At the r2SCAN meta-GGA level, Sn₄Cu₄Au₃Pd (I4mm, no. 107) shows an E_f of -0.1 eV atom⁻¹.